Computed values

formula	symmetry	system	method	remark	result
AlH(CH3)Cl adsorbed on Al-terminated γ-TiAl(110)	-	-	rev-vdW-DF2	-	shortest bond from adsorbate Al to surface Al 2.66 angstrom; nearest-neighbour Al_ads–Ti_surf distance 2.82 angstrom; nearest-neighbour Cl_ads–Al_surf distance 2.37 angstrom; nearest-neighbour H_ads–Al_surf distance 1.74 angstrom; d(Al–C) in the adsorbate 1.98 angstrom; d(C–H) in the adsorbate 1.10 angstrom
the reaction TiI4* + SiH3* → TiI3* + SiH3I* on Si-terminated TiSi(210) (axes b < c < a)	-	-	harmonic transition-state theory on optB88-vdW//rev-vdW-DF2	the same calculation in rev-vdW-DF2 missed its lab check on barriers; close to its periodic image, so may depend on the cell's size	base-10 logarithm of the per-site forward rate constant in s⁻¹ at 200 °C and unit coverages 8.8; base-10 logarithm of the per-site forward rate constant in s⁻¹ at 300 °C and unit coverages 9.5; base-10 logarithm of the per-site forward rate constant in s⁻¹ at 400 °C and unit coverages 10.0; log10 of the reverse rate constant in s⁻¹ at 300 °C, per site at unit coverages 8.7
the gas-phase dissociative electron attachment e⁻ + Te(SiMe3)Cl → Te(SiMe3) + Cl⁻	-	-	r²SCAN-D4//ωB97X-D3(BJ)	not checked against measurements	thermochemical threshold E_th(0 K) -0.98 eV
the midpoint of the slip by 1/6[11-2] on (111) in a random fcc Cu0.917Au0.083 alloy	-	without segregation	DFT-r2SCAN	rough	excess volume of the fault per unit area 0.06 angstrom
β-Si3N4(0001) with 6.0 NH2 and 6.0 NH per nm²	-	F atom (bonded to W; one of 6 alike) of intact adsorbed WF6, coverage 0.67 per nm²	HSE06 ΔSCF on r²SCAN+rVV10 geometries	not checked against measurements; less sure, as electrons probably drifted into a level that the hole pulls down	F 1s binding energy shift relative to F bonded to W in gas-phase WF6 -3.80 eV
monoclinic ZrO2	P21/c	interstitial N, charge +2, spin 1/2, about C1 symmetry, nucleus: O with 4 Zr at 2.10 to 2.27 Å, 2.46 Å from the atom with the most spin	PBEsol on HSE06 geometries	-	Fermi contact hyperfine coupling a_iso of ¹⁷O -12.8 MHz; ¹⁷O axial hyperfine parameter b with A∥ = a + 2b -3.85 MHz; ¹⁷O quadrupolar coupling constant C_Q -1.02 MHz; Voronoi spin population of the atom 0.023 electrons
a shorted capacitor of polar (Pca21) HfO2 (001) between N-ended TaN(111) electrodes	-	8 cation planes thick, rock-salt TaN strained to fit the film, abrupt single-domain model, polarization counted from cubic fluorite, at the interface that the polarization points away from	r²SCAN+rVV10	not checked against measurements; an electrode reconstructed	interfacial separation (outermost film cations to first electrode plane) 3.79 angstrom; corrugation of the electrode plane nearest the film 0.21 angstrom; total Bader charge in the interface-side half of the electrode slab 2.67 e/nm²; average atoms-in-molecules (AIM) charge q(O) of the film's outermost oxygen -1.29 e; Δz_max of the film's O beyond its outermost cations 1.32 angstrom
intermediate of the gas-phase ligand exchange RuCp2 + AlCl3 → RuCpCl + AlCpCl2	-	singlet, both breaking and forming bonds present	ωB97X-D3(BJ)	-	ruthenium–carbon distance for the bond that the reaction cleaves 2.32 angstrom; Mayer bond order for the ruthenium–carbon bond that undergoes cleavage in the reaction 0.85; aluminum–chlorine distance for the bond that the reaction cleaves 2.19 angstrom; Mayer bond order for the aluminum–chlorine bond that undergoes cleavage in the reaction 0.78; distance between the Ru and Cl atoms that become bonded in the reaction 2.45 angstrom; Mayer bond order of the Ru–Cl bond formed in the reaction 0.49
AlF2* on W(110)	-	-	optB88-vdW//rev-vdW-DF2	the same calculation in rev-vdW-DF2 missed its lab check	formation energy (reference species: Al(s), HF(g), H2(g)) -4.27 eV
bare Mo(110)	-	diethyl disulfide adsorbed, 1.12 nm² cell	transition-state theory on r²SCAN+rVV10	-	activation energy of non-dissociative desorption at 250 °C (Arrhenius) 2.38 eV; log10 of the frequency factor for molecular desorption in s⁻¹ at 250 °C 17.5; log10(k_des/s⁻¹) for molecular desorption at 150 °C -10.9; log10(k_des/s⁻¹) for molecular desorption at 250 °C -5.4; log10(k_des/s⁻¹) for molecular desorption at 350 °C -1.8; log10(k_des/s⁻¹) for molecular desorption at 450 °C 0.9
gas-phase ion-pair formation e⁻ + SnCl4(NHMe2) → SnCl3(NHMe2)⁺ + Cl⁻ + e⁻	-	-	B2GP-PLYP-D3(BJ)//ωB97X-D3(BJ)	not checked against measurements	thermochemical threshold E_th(0 K) 6.48 eV
pristine Ru(0001)	-	O atom (bonded to H and C, and to Ru of the surface; donating an H bond to O) of intact adsorbed acetylacetone (enol), surface coverage 0.99 nm⁻²	r²SCAN+rVV10	-	interatomic distance between bonded O and H atoms 1.01 angstrom; interatomic distance between bonded O and C atoms 1.41 angstrom; oxygen–ruthenium bond distance to the surface 2.21 angstrom; hydrogen-bond distance from the donated H to the O acceptor 1.58 angstrom; height above the topmost non-hydrogen atom of the adsorbate-free surface 2.2 angstrom